Simulation summary

1. β-Si3N4(0001) with 6.0 NH2 and 6.0 NH per nm², surface N atom (bonded to 2 H and Si, and to Si of the adsorbate; donating an H bond to N; level with the adsorbate-free surface's top heavy atom) beside intact adsorbed SiCl2, coverage 0.67 per nm²: r2SCAN ΔSCF on r2SCAN+rVV10 geometries (remark: its lab check passed, but had no case like this; at best metastable, as a reacted form is lower) core-level N 1s binding energy (from the vacuum level of the adsorbate-free surface, calibrated to one measured line) 402.98 eV, core-level N 1s binding-energy shift (relative to the substrate's own line) 2.56 eV, initial-state part of the N 1s shift (relative to the substrate's own line) 2.05 eV, final-state (screening) part of the N 1s shift (relative to the substrate's own line) 0.51 eV